Relaxed structures from a DFT study of S on As's site in free-standing monolayer arsenene (buckled honeycomb)

They can include metastable forms and reference structures, such as a clean host or a free molecule. Learned potentials proposed many of the starting structures, and made any amorphous part.

A slab (As71S, charge +2, net moment 1 μB), relaxed in r2SCAN+rVV10:
72
Lattice="21.371 0 0 -10.6855 18.5078 0 0 0 17" pbc="T T F"
As 1.779 3.092 7.774
As 5.353 3.088 7.783
As 8.907 3.084 7.784
As 12.47 3.085 7.79
As 16.03 3.09 7.792
As 19.579 3.094 7.79
As -3.562 6.175 7.787
As 0.023 6.173 7.801
As 3.539 6.166 7.801
As 7.126 6.17 7.781
As 10.687 6.168 7.785
As 14.251 6.171 7.787
As -5.336 9.256 7.788
As -1.768 9.259 7.808
As 1.788 9.263 7.821
As 5.341 9.256 7.809
As 8.908 9.255 7.787
As 12.471 9.253 7.786
As -7.117 12.333 7.788
As -3.55 12.346 7.81
As 0.011 12.345 7.827
As 3.573 12.346 7.83
As 10.692 12.335 7.79
As 7.13 12.35 7.816
As -5.325 15.438 7.806
As -1.769 15.424 7.827
As 1.794 15.429 7.833
As 5.353 15.429 7.836
As 8.903 15.447 7.816
As 12.472 15.407 7.79
As -7.114 18.499 7.777
As -3.576 18.487 7.808
As 0 18.503 7.815
As 3.577 18.506 7.82
As 7.147 18.491 7.818
As 10.68 18.503 7.781
S 1.78 1.025 8.941
As 5.32 1.038 9.184
As 8.883 1.029 9.185
As 12.461 1.029 9.195
As 16.041 1.035 9.193
As 19.61 1.044 9.192
As -0.008 4.096 9.178
As 3.56 4.087 9.178
As 7.122 4.11 9.172
As 10.675 4.103 9.176
As 14.237 4.107 9.179
As 17.796 4.118 9.179
As -1.787 7.182 9.178
As 1.775 7.199 9.205
As 5.336 7.175 9.179
As 8.894 7.189 9.173
As 12.456 7.187 9.174
As 16.02 7.193 9.175
As -3.571 10.273 9.186
As -0.006 10.278 9.208
As 3.56 10.278 9.211
As 7.124 10.272 9.19
As 10.678 10.271 9.177
As 14.242 10.271 9.175
As 12.466 13.349 9.178
As -5.357 13.363 9.182
As -1.785 13.359 9.211
As 1.78 13.363 9.22
As 5.344 13.361 9.22
As 8.919 13.367 9.191
As -7.141 16.449 9.181
As -3.562 16.441 9.212
As -0.002 16.447 9.217
As 7.125 16.448 9.226
As 3.562 16.45 9.223
As 10.71 16.456 9.19

A slab (As71S, charge +1), relaxed in r2SCAN+rVV10:
72
Lattice="21.371 0 0 -10.6855 18.5078 0 0 0 17" pbc="T T F"
As 10.68 6.166 7.741
As 14.251 6.166 7.74
As 12.466 9.259 7.741
As 1.78 3.092 7.821
As 5.347 3.086 7.816
As 8.899 3.078 7.779
As 12.466 3.073 7.763
As 16.032 3.078 7.777
As 19.585 3.086 7.813
As -3.554 6.167 7.778
As 0.029 6.164 7.839
As 3.533 6.164 7.841
As 7.114 6.167 7.78
As -5.334 9.259 7.763
As -1.764 9.255 7.831
As 5.325 9.255 7.833
As 8.894 9.259 7.765
As -7.121 12.345 7.779
As 10.682 12.345 7.78
As -3.553 12.352 7.831
As 7.113 12.352 7.832
As 12.466 15.417 7.815
As -5.333 15.45 7.84
As 8.894 15.451 7.84
As -7.116 18.503 7.821
As -3.582 18.484 7.839
As -0.009 18.491 7.83
As 3.568 18.491 7.83
As 7.142 18.484 7.839
As 10.679 18.502 7.82
As 1.781 9.257 7.87
As 0.004 12.34 7.877
As 3.557 12.34 7.878
As -1.778 15.42 7.868
As 1.781 15.417 7.877
As 5.339 15.42 7.869
S 1.78 1.028 8.983
As 10.69 4.119 9.131
As 14.242 4.12 9.13
As 8.913 7.197 9.132
As 12.466 7.197 9.107
As 16.019 7.197 9.13
As 10.688 10.273 9.131
As 14.243 10.273 9.131
As 5.328 1.045 9.213
As 8.894 1.046 9.185
As 12.465 1.045 9.178
As 16.037 1.046 9.184
As 19.604 1.045 9.211
As -0.01 4.091 9.211
As 3.57 4.091 9.212
As 7.14 4.121 9.167
As 17.792 4.121 9.165
As -1.792 7.179 9.185
As 1.78 7.195 9.241
As 5.353 7.179 9.187
As -3.578 10.273 9.179
As -0.008 10.275 9.241
As 3.569 10.275 9.242
As 7.139 10.273 9.18
As 12.466 13.347 9.167
As -5.364 13.366 9.186
As -1.791 13.362 9.24
As 5.351 13.363 9.241
As 8.925 13.367 9.186
As -7.147 16.454 9.212
As -3.562 16.451 9.24
As -0.002 16.46 9.24
As 3.563 16.46 9.24
As 7.124 16.451 9.24
As 10.708 16.454 9.212
As 1.78 13.366 9.26

A slab (As71S, net moment 1 μB), relaxed in r2SCAN+rVV10:
72
Lattice="21.371 0 0 -10.6855 18.5078 0 0 0 17" pbc="T T F"
As -6.897 18.373 7.566
As 7.163 0 7.792
As -5.322 15.386 7.789
As -1.757 15.409 7.826
As 10.706 0 7.86
As 14.257 0.006 7.921
As 5.313 3.095 7.859
As 8.907 3.079 7.863
As 12.466 3.088 7.909
As 7.112 6.162 7.899
As 10.678 6.173 7.898
As 14.24 6.172 7.931
As -1.781 9.241 7.923
As 1.788 9.236 7.948
As 5.33 9.241 7.931
As 16.026 9.25 7.908
As 8.899 9.256 7.902
As 12.459 9.255 7.896
As -7.117 12.335 7.859
As -3.55 12.318 7.858
As 0.018 12.323 7.89
As 3.575 12.33 7.926
As 10.685 12.35 7.894
As 7.127 12.354 7.928
As 1.802 15.416 7.889
As 5.361 15.426 7.944
As 12.444 15.439 7.853
As 17.797 0.01 7.977
As 16.026 3.095 7.97
As 3.514 6.124 7.975
As -0.015 6.176 7.982
As 17.798 6.165 7.971
As 8.921 15.486 7.969
As 0.033 0.096 8.099
As 1.715 3.012 8.102
As 19.579 3.092 8.054
As 5.317 0.967 9.11
As -7.083 16.497 9.108
As 8.918 1.015 9.218
As 7.115 4.083 9.237
As -5.324 13.358 9.215
As -1.779 13.37 9.223
As 12.488 13.385 9.231
As -3.561 16.449 9.157
As -0.004 16.447 9.224
As 12.454 1.022 9.268
As 16.004 1.031 9.328
As 10.666 4.109 9.258
As 14.221 4.12 9.308
As -1.798 7.216 9.332
As 5.338 7.169 9.294
As 8.895 7.194 9.269
As 12.448 7.207 9.279
As 16.007 7.215 9.309
As -3.564 10.294 9.268
As -0.004 10.286 9.288
As 3.565 10.281 9.31
As 7.129 10.279 9.285
As 10.683 10.291 9.266
As 14.24 10.298 9.256
As 1.781 13.367 9.271
As 5.346 13.365 9.307
As 8.927 13.384 9.288
As 3.557 16.453 9.285
As 7.116 16.462 9.344
As 10.75 16.457 9.345
As 19.537 1.021 9.411
S 1.555 1.161 9.434
As 3.587 4.055 9.35
As 17.773 4.132 9.376
As -0.022 4.163 9.415
As 1.768 7.2 9.35

A slab (As71S, net moment 1 μB), relaxed in r2SCAN+rVV10:
72
Lattice="21.371 0 0 -10.6855 18.5078 0 0 0 17" pbc="T T F"
As -6.896 18.373 7.572
As 7.16 0.001 7.778
As 10.707 0 7.83
As 5.313 3.091 7.85
As 8.906 3.078 7.841
As -7.119 12.339 7.842
As -3.552 12.318 7.828
As 0.018 12.323 7.85
As -5.326 15.389 7.778
As -1.759 15.41 7.797
As 14.26 0.005 7.887
As 12.466 3.087 7.876
As 16.027 3.093 7.936
As -0.012 6.171 7.949
As 7.113 6.159 7.878
As 10.679 6.172 7.871
As 14.241 6.171 7.896
As 17.799 6.163 7.933
As -1.78 9.239 7.882
As 1.79 9.233 7.91
As 5.333 9.238 7.902
As 8.901 9.255 7.879
As 12.459 9.256 7.871
As 16.024 9.251 7.874
As 3.579 12.329 7.891
As 7.132 12.354 7.906
As 10.688 12.352 7.882
As 1.803 15.416 7.852
As 5.366 15.425 7.917
As 12.445 15.443 7.855
As 17.802 0.007 7.956
As 19.58 3.089 8.03
As 3.517 6.119 7.952
As 8.926 15.486 7.96
As 0.035 0.093 8.096
As 1.715 3.007 8.089
As 5.325 0.967 9.11
As -3.557 16.447 9.139
As -7.079 16.494 9.112
As 8.924 1.013 9.196
As 12.458 1.022 9.235
As 7.118 4.082 9.22
As 10.669 4.108 9.23
As 8.897 7.193 9.245
As 12.451 7.205 9.249
As -3.561 10.29 9.232
As -0.003 10.284 9.247
As 10.684 10.288 9.246
As 14.242 10.296 9.231
As -5.32 13.354 9.196
As -1.776 13.368 9.189
As 1.782 13.365 9.232
As 12.49 13.383 9.224
As -0.001 16.445 9.191
As 16.004 1.031 9.298
As 3.585 4.056 9.338
As 14.222 4.119 9.273
As 17.771 4.134 9.342
As -1.796 7.215 9.293
As 1.767 7.2 9.318
As 5.339 7.169 9.27
As 16.009 7.214 9.272
As 3.565 10.28 9.275
As 7.128 10.277 9.26
As 5.345 13.363 9.278
As 8.926 13.382 9.276
As 3.557 16.452 9.252
As 7.114 16.461 9.326
As 10.748 16.458 9.346
As 19.533 1.025 9.396
S 1.557 1.16 9.428
As -0.026 4.165 9.392

A slab (As71S, charge +1), relaxed in HSE06:
72
Lattice="21.3954 0 0 -10.6977 18.5289 0 0 0 17" pbc="T T F"
As 10.692 6.175 7.748
As 14.267 6.175 7.741
As 12.479 9.269 7.747
As 3.572 -0.002 7.803
As 1.784 3.095 7.805
As 5.355 3.093 7.806
As 8.911 3.084 7.775
As 12.48 3.079 7.76
As 16.049 3.083 7.765
As 19.608 3.092 7.795
As -3.559 6.179 7.769
As 0.031 6.175 7.832
As 3.538 6.175 7.84
As 7.125 6.178 7.784
As -5.34 9.27 7.763
As -1.764 9.268 7.831
As 5.332 9.268 7.844
As 8.905 9.27 7.775
As -7.129 12.357 7.774
As -3.554 12.366 7.828
As 7.12 12.365 7.84
As 10.693 12.357 7.779
As 12.48 15.434 7.801
As -5.337 15.467 7.827
As 8.903 15.466 7.832
As -3.584 18.506 7.828
As -0.007 18.513 7.825
As 3.572 18.512 7.823
As 7.149 18.504 7.824
As 10.694 18.526 7.801
As 1.784 9.271 7.877
As 0.006 12.354 7.881
As 3.562 12.354 7.887
As -1.777 15.437 7.864
As 1.784 15.434 7.877
As 5.344 15.436 7.868
S 1.782 1.029 8.95
As 10.703 4.123 9.125
As 14.26 4.123 9.119
As 17.813 4.126 9.145
As 8.924 7.205 9.134
As 12.482 7.205 9.108
As 16.039 7.206 9.122
As 10.703 10.287 9.133
As 14.261 10.287 9.126
As 5.334 1.047 9.193
As 8.903 1.047 9.172
As 12.481 1.047 9.167
As 16.058 1.048 9.166
As 19.627 1.049 9.185
As -0.01 4.094 9.19
As 3.573 4.094 9.197
As 7.149 4.125 9.158
As -1.794 7.186 9.174
As 1.781 7.203 9.235
As 5.358 7.186 9.187
As -3.582 10.285 9.173
As -0.009 10.288 9.24
As 3.572 10.288 9.247
As 7.148 10.286 9.186
As -5.37 13.384 9.172
As -1.793 13.38 9.234
As 5.358 13.381 9.242
As 8.937 13.385 9.18
As 12.482 13.365 9.154
As -7.155 16.475 9.19
As -3.567 16.471 9.224
As -0.002 16.481 9.231
As 3.567 16.482 9.232
As 7.133 16.474 9.226
As 10.722 16.476 9.191
As 1.782 13.384 9.259

A slab (As71S, charge -1), relaxed in r2SCAN+rVV10:
72
Lattice="21.371 0 0 -10.6855 18.5078 0 0 0 17" pbc="T T F"
As -6.778 18.303 7.3
As 7.115 0.041 7.732
As -5.387 15.409 7.738
As -1.801 15.435 7.728
As 10.709 0.02 7.79
As 5.292 3.118 7.843
As 8.91 3.072 7.841
As -3.569 12.309 7.79
As 0.006 12.329 7.79
As 1.794 15.424 7.796
As 14.289 0.016 7.88
As 12.472 3.093 7.903
As 7.121 6.152 7.907
As 10.689 6.178 7.918
As -1.777 9.211 7.869
As 1.787 9.224 7.898
As 5.341 9.23 7.905
As 8.914 9.25 7.917
As 12.458 9.246 7.923
As 16.019 9.243 7.903
As -7.114 12.339 7.852
As 3.584 12.328 7.855
As 7.144 12.353 7.916
As 10.698 12.35 7.925
As 5.374 15.433 7.915
As 12.409 15.448 7.864
As 17.825 0.015 8.021
As 16.039 3.096 8.006
As -0.009 6.147 8.004
As 3.502 6.107 7.994
As 14.241 6.17 7.963
As 17.801 6.151 8.001
As 8.929 15.504 8.019
As 1.73 2.937 8.246
As -1.77 3.076 8.153
As 0.102 0.115 8.26
As 5.228 0.937 8.987
As -7.102 16.598 8.999
As -1.79 13.389 9.118
As -0.025 16.448 9.119
As -3.602 16.475 9.069
As 8.948 1.009 9.179
As 12.458 1.001 9.216
As 7.118 4.061 9.22
As 10.655 4.093 9.249
As -3.543 10.301 9.212
As -0.009 10.302 9.205
As 3.561 10.288 9.249
As -5.304 13.337 9.185
As 1.771 13.371 9.168
As 12.509 13.394 9.239
As 3.539 16.448 9.217
As 16.004 1.017 9.336
As 14.215 4.11 9.325
As -1.784 7.224 9.324
As 1.763 7.219 9.344
As 5.339 7.169 9.283
As 8.896 7.19 9.281
As 12.447 7.205 9.308
As 16.013 7.224 9.324
As 7.123 10.278 9.27
As 10.686 10.289 9.29
As 14.249 10.314 9.256
As 5.335 13.361 9.259
As 8.924 13.38 9.303
As 3.618 4.061 9.396
As 17.773 4.134 9.428
As 10.759 16.43 9.418
As 7.094 16.455 9.366
As 19.538 1.008 9.507
As -0.006 4.171 9.496
S 1.487 1.204 9.7

A slab (As71S, charge -1, net moment 2 μB), relaxed in r2SCAN+rVV10:
72
Lattice="21.371 0 0 -10.6855 18.5078 0 0 0 17" pbc="T T F"
As -6.915 18.389 7.533
As 7.163 0.01 7.738
As -5.331 15.385 7.736
As 10.704 0.013 7.815
As 5.309 3.119 7.822
As 8.918 3.076 7.827
As 10.674 6.169 7.841
As 12.462 9.265 7.84
As -7.109 12.332 7.824
As -3.563 12.317 7.815
As 0.018 12.337 7.817
As 10.684 12.371 7.849
As -1.746 15.403 7.756
As 1.792 15.409 7.816
As 12.421 15.437 7.819
As 14.256 0.01 7.854
As 17.816 0.017 7.933
As 12.455 3.084 7.861
As 16.032 3.11 7.9
As 3.534 6.11 7.928
As -0.011 6.156 7.936
As 7.095 6.155 7.852
As 14.253 6.167 7.858
As 17.79 6.155 7.901
As -1.785 9.242 7.856
As 1.799 9.237 7.892
As -5.347 9.264 7.86
As 5.339 9.259 7.913
As 8.888 9.264 7.864
As 3.592 12.321 7.892
As 7.117 12.339 7.911
As 5.367 15.416 7.889
As 8.942 15.478 7.924
As -1.77 3.079 8.043
As 0.043 0.113 8.125
As 1.705 2.992 8.127
As 5.32 0.969 9.059
As -7.084 16.501 9.057
As -3.561 16.451 9.084
As 8.917 1.015 9.174
As 12.459 1.023 9.214
As 7.1 4.094 9.198
As 10.67 4.112 9.213
As 14.241 4.131 9.242
As 8.896 7.194 9.21
As 12.45 7.208 9.204
As 16.01 7.195 9.242
As -3.561 10.293 9.214
As -0.003 10.286 9.211
As 10.685 10.293 9.208
As 14.241 10.297 9.211
As -5.325 13.364 9.172
As -1.76 13.382 9.16
As 1.761 13.379 9.209
As 12.471 13.398 9.195
As -0.002 16.427 9.16
As 3.558 16.453 9.209
As 16.004 1.033 9.256
As 3.625 4.087 9.336
As 17.746 4.15 9.324
As 5.333 7.144 9.257
As -1.797 7.217 9.258
As 1.768 7.2 9.286
As 3.562 10.282 9.276
As 7.129 10.28 9.269
As 5.344 13.369 9.274
As 8.947 13.403 9.253
As 10.74 16.41 9.333
As 7.116 16.461 9.282
As 19.525 1.024 9.407
As -0.029 4.171 9.409
S 1.554 1.159 9.467

A slab (As71S, charge -2, net moment 1 μB), relaxed in r2SCAN+rVV10:
72
Lattice="21.371 0 0 -10.6855 18.5078 0 0 0 17" pbc="T T F"
As -6.77 18.303 7.294
As 7.121 0.042 7.736
As -5.382 15.398 7.735
As -1.808 15.416 7.733
As 10.721 0.016 7.79
As -3.559 12.318 7.804
As 0.012 12.32 7.831
As 1.799 15.42 7.803
As 14.296 0.017 7.889
As 5.279 3.124 7.878
As 8.916 3.077 7.862
As 12.475 3.117 7.939
As 7.118 6.153 7.891
As 10.717 6.161 7.932
As -1.774 9.201 7.906
As 1.786 9.208 7.95
As 5.345 9.225 7.89
As 8.907 9.248 7.9
As 12.456 9.237 7.949
As 16.026 9.239 7.922
As -7.114 12.334 7.864
As 3.591 12.324 7.887
As 10.69 12.348 7.944
As 7.149 12.387 7.931
As 5.391 15.413 7.928
As 12.402 15.448 7.856
As 3.468 6.077 8.035
As 17.806 6.147 8.043
As 14.226 6.157 8.004
As 8.914 15.485 8.026
As 17.828 0.02 8.06
As 16.042 3.099 8.072
As 0.01 6.129 8.072
As -1.767 3.078 8.227
As 0.102 0.116 8.275
As 1.729 2.967 8.302
As 5.23 0.928 8.991
As -7.108 16.593 8.984
As -1.797 13.395 9.14
As -3.604 16.466 9.064
As -0.017 16.451 9.115
As 8.957 1.004 9.18
As 12.462 0.979 9.223
As 7.119 4.073 9.228
As -3.545 10.297 9.228
As -0.008 10.295 9.245
As -5.3 13.341 9.191
As 1.779 13.375 9.192
As 12.508 13.4 9.241
As 3.528 16.458 9.222
As 10.659 4.1 9.279
As 5.363 7.187 9.273
As 8.872 7.201 9.266
As 12.443 7.194 9.342
As 3.579 10.277 9.262
As 7.117 10.25 9.255
As 10.67 10.281 9.293
As 14.25 10.312 9.268
As 5.351 13.367 9.287
As 8.912 13.39 9.326
As 15.998 1.003 9.371
As 14.199 4.118 9.378
As -1.802 7.23 9.373
As 1.768 7.203 9.408
As 16.028 7.235 9.351
As 7.095 16.434 9.382
As 10.762 16.436 9.412
As 19.544 0.993 9.548
As 3.612 4.067 9.451
As 17.772 4.142 9.489
As 0.005 4.178 9.575
S 1.504 1.172 9.706

A slab (As71S, charge -2, net moment 1 μB), relaxed in r2SCAN+rVV10:
72
Lattice="21.371 0 0 -10.6855 18.5078 0 0 0 17" pbc="T T F"
As -7.002 18.452 7.011
As 10.562 18.451 7.011
As -0.014 12.336 7.121
As 3.574 12.335 7.122
As 12.466 15.416 7.095
As -1.822 15.463 7.137
As 1.78 15.452 7.12
As 5.382 15.463 7.136
As 10.651 0.042 7.241
As 14.281 0.042 7.24
As -3.587 12.316 7.169
As 7.146 12.315 7.169
As 10.683 12.306 7.213
As 14.248 12.306 7.213
As -5.38 15.426 7.154
As 8.939 15.426 7.153
As 7.023 0.082 7.291
As 17.909 0.082 7.29
As -1.789 9.214 7.256
As 1.781 9.21 7.265
As 5.348 9.212 7.259
As 8.906 9.215 7.317
As 12.465 9.211 7.331
As 16.025 9.216 7.316
As 8.878 3.09 7.399
As 12.466 3.103 7.366
As 16.053 3.09 7.397
As 7.1 6.123 7.445
As 17.831 6.123 7.442
As 10.68 6.157 7.413
As 14.251 6.157 7.411
As 0.033 6.118 7.497
As 3.526 6.114 7.501
As -1.664 3.127 7.563
As 5.225 3.127 7.564
As 1.779 2.729 8.237
As -7.167 16.515 8.45
As 10.726 16.514 8.45
As -5.337 13.357 8.544
As -1.79 13.387 8.48
As 1.78 13.381 8.46
As 5.35 13.388 8.48
As 8.897 13.357 8.544
As 12.466 13.401 8.523
As -0.012 16.437 8.51
As 3.573 16.437 8.51
As -3.612 16.457 8.53
As 7.172 16.458 8.529
As 12.466 0.988 8.632
As -3.544 10.311 8.599
As -0.007 10.325 8.553
As 3.566 10.325 8.555
As 7.104 10.31 8.601
As 10.682 10.3 8.648
As 14.249 10.3 8.647
As 5.146 0.934 8.697
As 19.786 0.934 8.697
As 8.898 0.995 8.685
As 16.034 0.995 8.683
As -1.762 7.24 8.742
As 5.322 7.239 8.745
As 7.12 4.074 8.833
As 10.679 4.086 8.759
As 14.253 4.087 8.758
As 17.812 4.074 8.831
As 8.893 7.207 8.756
As 12.466 7.201 8.758
As 16.039 7.207 8.754
As 1.779 7.273 8.791
As -0.053 4.212 9.081
As 3.614 4.209 9.084
S 1.766 1.485 9.989

A slab (As71S, charge -2, net moment 1 μB), relaxed in r2SCAN+rVV10:
72
Lattice="21.371 0 0 -10.6855 18.5078 0 0 0 17" pbc="T T F"
As -6.799 18.323 7.26
As 7.124 0.049 7.71
As -5.386 15.398 7.711
As -1.792 15.427 7.717
As 10.708 0.03 7.798
As 5.286 3.14 7.814
As 8.926 3.065 7.829
As -7.095 12.33 7.832
As -3.577 12.3 7.801
As 0.003 12.341 7.779
As 1.779 15.418 7.778
As 12.391 15.447 7.817
As 14.285 0.021 7.869
As 12.463 3.086 7.905
As 7.106 6.148 7.865
As 10.691 6.171 7.883
As 14.26 6.162 7.942
As -1.78 9.209 7.872
As 1.792 9.227 7.891
As -5.344 9.254 7.907
As 5.344 9.254 7.898
As 8.902 9.257 7.879
As 12.469 9.25 7.884
As 3.594 12.321 7.854
As 7.126 12.34 7.899
As 10.697 12.367 7.868
As 5.372 15.427 7.891
As 17.839 0.026 8.014
As 16.044 3.112 7.996
As -0.007 6.128 8.013
As 3.518 6.1 7.97
As 17.794 6.139 7.997
As 8.944 15.498 7.973
As -1.75 3.065 8.189
As 0.108 0.137 8.292
As 1.716 2.922 8.291
As 5.219 0.942 8.941
As -7.107 16.605 8.942
As -3.611 16.479 9.037
As -1.774 13.398 9.115
As -0.026 16.428 9.113
As 8.94 1.013 9.173
As 12.46 1.001 9.219
As 7.101 4.075 9.19
As 10.654 4.098 9.236
As 8.895 7.192 9.229
As -3.541 10.299 9.222
As -0.004 10.302 9.191
As 3.565 10.289 9.246
As 10.687 10.295 9.23
As 14.246 10.316 9.239
As -5.311 13.343 9.176
As 1.752 13.383 9.16
As 5.339 13.361 9.247
As 12.49 13.408 9.193
As 3.54 16.445 9.189
As 16.008 1.015 9.317
As 14.233 4.121 9.316
As 5.339 7.144 9.258
As -1.779 7.218 9.318
As 1.772 7.218 9.323
As 12.446 7.21 9.264
As 16.014 7.203 9.317
As 7.125 10.283 9.255
As 8.95 13.397 9.261
As 7.1 16.449 9.325
As 3.656 4.092 9.391
As 17.747 4.147 9.437
As 10.753 16.382 9.395
As 19.532 1.002 9.533
As -0.007 4.174 9.532
S 1.495 1.194 9.74

A slab (As71S, charge +1), relaxed in HSE06:
72
Lattice="21.3954 0 0 -10.6977 18.5289 0 0 0 17" pbc="T T F"
As 10.689 6.176 7.745
As 14.266 6.175 7.745
As 12.477 9.272 7.745
As 1.785 3.092 7.807
As 5.353 3.089 7.821
As 8.907 3.083 7.786
As 12.477 3.08 7.767
As 16.047 3.084 7.774
As 19.605 3.093 7.796
As -3.561 6.178 7.774
As 0.028 6.176 7.83
As 3.534 6.175 7.837
As 7.121 6.176 7.781
As -5.343 9.271 7.767
As -1.769 9.269 7.833
As 5.328 9.269 7.835
As 8.902 9.272 7.766
As -7.131 12.362 7.786
As -3.559 12.368 7.838
As 7.118 12.369 7.834
As 10.693 12.363 7.78
As -8.913 15.437 7.821
As 8.901 15.47 7.835
As -7.123 18.524 7.826
As -0.01 18.516 7.837
As 3.57 18.515 7.832
As 7.146 18.505 7.828
As 10.696 18.526 7.806
As 1.78 9.272 7.871
As 0.001 12.357 7.88
As 3.559 12.356 7.881
As -1.782 15.44 7.875
As 1.78 15.438 7.879
As 5.341 15.44 7.869
As -5.34 15.47 7.853
As -3.587 18.507 7.853
S 1.78 1.031 8.961
As 10.701 4.128 9.13
As 14.258 4.125 9.126
As 8.919 7.209 9.127
As 12.478 7.207 9.106
As 16.037 7.207 9.126
As 10.697 10.289 9.127
As 14.256 10.287 9.13
As 5.331 1.048 9.217
As 8.904 1.05 9.189
As 16.058 1.049 9.174
As 19.627 1.05 9.186
As 12.479 1.05 9.176
As -0.01 4.095 9.187
As 3.568 4.098 9.201
As 7.146 4.13 9.167
As 17.813 4.127 9.151
As -1.794 7.186 9.175
As 1.779 7.206 9.232
As 5.355 7.188 9.18
As -3.585 10.285 9.177
As -0.011 10.29 9.237
As 3.57 10.29 9.239
As 7.144 10.287 9.177
As -5.372 13.382 9.189
As -1.794 13.38 9.24
As 5.354 13.381 9.238
As 8.934 13.386 9.18
As 12.477 13.363 9.166
As -7.157 16.476 9.217
As -3.565 16.47 9.246
As -0.003 16.481 9.239
As 3.564 16.482 9.236
As 7.13 16.474 9.23
As 10.716 16.479 9.2
As 1.78 13.384 9.255

A slab (As71S, net moment 1 μB), relaxed in HSE06:
72
Lattice="21.3954 0 0 -10.6977 18.5289 0 0 0 17" pbc="T T F"
As -6.891 18.39 7.562
As 7.174 0 7.766
As 10.72 0.001 7.812
As 5.317 3.093 7.844
As 8.914 3.083 7.827
As -3.556 12.334 7.813
As 0.018 12.337 7.833
As -7.127 12.356 7.828
As -5.328 15.405 7.767
As -1.76 15.428 7.782
As 1.806 15.433 7.833
As 12.46 15.466 7.845
As 14.274 0.008 7.867
As 17.818 0.011 7.937
As 12.479 3.093 7.858
As 16.044 3.1 7.917
As 3.519 6.123 7.944
As -0.015 6.181 7.936
As 7.118 6.166 7.863
As 10.689 6.181 7.853
As 14.255 6.181 7.877
As 17.818 6.173 7.918
As 1.792 9.243 7.896
As 5.338 9.249 7.888
As -1.784 9.252 7.867
As 8.91 9.268 7.861
As 12.472 9.27 7.853
As 16.042 9.264 7.858
As 3.583 12.343 7.873
As 7.14 12.371 7.888
As 10.7 12.37 7.865
As 5.372 15.444 7.897
As 8.938 15.508 7.945
As 19.601 3.095 8.018
As 0.034 0.103 8.094
As 1.711 3.007 8.094
As 5.34 0.967 9.097
As -7.082 16.509 9.098
As -3.557 16.465 9.122
As 8.937 1.015 9.176
As 12.472 1.024 9.21
As 7.127 4.09 9.203
As 10.681 4.116 9.208
As 14.237 4.127 9.249
As 8.906 7.203 9.221
As 12.464 7.216 9.225
As 16.025 7.225 9.249
As -3.566 10.304 9.211
As -0.004 10.297 9.225
As 7.136 10.291 9.237
As 10.695 10.303 9.222
As 14.257 10.309 9.209
As -5.325 13.37 9.177
As -1.777 13.383 9.168
As 1.785 13.381 9.209
As 12.502 13.401 9.204
As 0.002 16.465 9.168
As 3.561 16.472 9.225
As 16.018 1.035 9.273
As 3.588 4.061 9.327
As 17.788 4.142 9.321
As -1.802 7.227 9.273
As 1.766 7.21 9.3
As 5.344 7.178 9.251
As 3.568 10.293 9.254
As 5.35 13.381 9.254
As 8.936 13.4 9.253
As 7.12 16.483 9.301
As 10.758 16.48 9.329
As 19.546 1.028 9.377
S 1.53 1.175 9.438
As -0.032 4.177 9.377

A slab (As71S, net moment 1 μB), relaxed in HSE06:
72
Lattice="21.3954 0 0 -10.6977 18.5289 0 0 0 17" pbc="T T F"
As -6.891 18.391 7.547
As 7.174 0.001 7.734
As -5.328 15.404 7.734
As -1.756 15.426 7.746
As 10.724 0.001 7.782
As 5.314 3.097 7.835
As 8.915 3.085 7.804
As 12.483 3.093 7.84
As 10.689 6.182 7.837
As 12.472 9.269 7.837
As 16.044 9.261 7.841
As -3.553 12.33 7.783
As 0.023 12.333 7.814
As -7.129 12.354 7.804
As 1.812 15.431 7.814
As 12.457 15.467 7.835
As 14.28 0.007 7.857
As 17.822 0.011 7.948
As 16.05 3.099 7.919
As -0.014 6.178 7.95
As 7.117 6.168 7.858
As 14.258 6.179 7.866
As 17.822 6.169 7.92
As -1.781 9.247 7.859
As 1.795 9.239 7.898
As 5.339 9.248 7.891
As 8.909 9.268 7.856
As 3.587 12.34 7.869
As 7.142 12.37 7.89
As 10.698 12.37 7.857
As 5.377 15.444 7.897
As 19.605 3.093 8.037
As 3.519 6.123 7.952
As 8.938 15.509 7.951
As 0.035 0.104 8.11
As 1.71 3.006 8.111
As 5.347 0.963 9.078
As 8.939 1.012 9.145
As -5.322 13.37 9.145
As -1.777 13.384 9.138
As -7.075 16.505 9.077
As -3.553 16.463 9.085
As 0.001 16.464 9.137
As 12.47 1.023 9.191
As 7.131 4.087 9.189
As 10.682 4.113 9.188
As 14.235 4.127 9.239
As 8.909 7.201 9.213
As 12.465 7.215 9.21
As 16.024 7.226 9.24
As -3.566 10.307 9.192
As -0.005 10.3 9.217
As 7.139 10.29 9.237
As 10.699 10.301 9.212
As 14.259 10.31 9.188
As 1.783 13.382 9.194
As 12.507 13.399 9.189
As 3.559 16.472 9.215
As 16.015 1.034 9.275
As 3.595 4.059 9.334
As 17.786 4.142 9.331
As -1.803 7.231 9.277
As 1.768 7.211 9.31
As 5.348 7.177 9.254
As 3.569 10.294 9.255
As 5.35 13.38 9.254
As 8.939 13.398 9.254
As 7.12 16.481 9.308
As 10.764 16.474 9.333
As 19.546 1.024 9.395
As -0.029 4.178 9.396
S 1.534 1.173 9.453
